r²SCAN gives interstitial Ta in monoclinic HfO2 [P21/c] (net spin 1 μB at charge +4 and 0 μB at charge +3) (remark: the spin is unsure; such barriers missed their lab check, and real ones can be far lower) a classical electron trapping barrier from configuration-coordinate potential energy curves, defect charge +4 before capture of 0.93 eV and a Marcus barrier for electron capture in charge state +4 of 0.76 eV. r²SCAN with semicore states gives an O atom (bonded to 1 In, 2 Ga and 1 Zn at 1.85 to 2.35 Å) in amorphous multicomponent oxide with In, Ga and Zn cations in a mole ratio of 2:2:1 (melt-quench model no. 1, without defects) (remark: such values missed their lab check; a learned potential made the glass) a nuclear quadrupole coupling constant C_Q of ¹⁷O of 2.42 MHz. r²SCAN gives the Al PKA in Al₂O₃ (corundum lattice, 190-atom box at 0 K, 29.7 eV transferred to an atom with 6 bonds to O, knocking it away from a bond partner roughly 3° off their bond line, 14° from heading straight at a bonded atom, inclined 61° to the c-axis, O atom 1.9 Å ahead lying 0.5 Å off the initial line of flight, single simulation) (remark: not checked against measurements) a stored energy of the relaxed damage of 11.45 eV. ωB97M-V//ωB97X-D3(BJ) predicts that the gas-phase reaction of PtCl₂(CO)₂ with HCl giving the oxidative-addition product PtHCl₃(CO)₂ (remark: this method missed its lab check on activation energies) has a singlet TS enthalpy relative to isolated reactants (T = 298 K) of 200.7 kJ mol⁻¹. PBEsol (partly with r²SCAN force constants) + T-matrix and Boltzmann transport predicts that a Be-on-Ga substitution (BeGa) in ZB AsGa (charge state -1, free-carrier scattering neglected) (remark: the same calculation in r2SCAN missed its lab check on dopants that give free carriers; the defect's scattering is probably a little low) has a κ_ph (T = 300 K, n_def = 1 × 10¹⁷ cm⁻³) of 35.9 W m-1 K-1, a phononic thermal conductivity at 300 K with 1 × 10¹⁸ defects per cubic centimeter of 35.8 W m-1 K-1, a phonon thermal conductivity at 300 K and a defect density of 1 × 10¹⁹ cm⁻³ of 34.8 W m-1 K-1, a lattice thermal conductivity at 300 K for a defect concentration of 1 × 10²⁰ cm⁻³ of 29.0 W m-1 K-1 and a phonon heat conductivity for 1 × 10²¹ defects per cubic centimeter at 300 K of 15.6 W m-1 K-1. ωB97M-V//ωB97X-D3(BJ) gives the pre-reaction complex of the gas-phase protolysis NiCl₂ + CH₃OH → Ni(CH₃O)Cl + HCl (total spin 1) (remark: not checked against measurements) an enthalpy change from the free reactants at 298 K of -94.8 kJ mol⁻¹. rev-vdW-DF2 gives the Co(CH₂CHCH₂)(CO)₃ adsorbate on the Co/Si-terminated CoSi(100) slab with a pre-existing Si adlayer of 14.1 atoms nm⁻² (surface cell area 1.56 nm²) (remark: this method missed its lab check on clean surfaces) an adsorption energy (negative values indicate binding) of -0.59 eV. binary-encounter-Bethe (BEB) theory on Hartree-Fock orbitals with an ωB97M-V threshold predicts that gaseous SiMe3I (name: iodotrimethylsilane) (remark: not checked against measurements) has a total ionization cross section at an incident electron energy of 10 eV of 0.447 Å², a total ionization cross section at an incident electron energy of 12 eV of 1.53 Å², a total ionization cross section at an incident electron energy of 15 eV of 3.63 Å², a total ionization cross section at an incident electron energy of 20 eV of 7.79 Å², a total ionization cross section at an incident electron energy of 30 eV of 13.2 Å² and a total ionization cross section at an incident electron energy of 50 eV of 16.9 Å².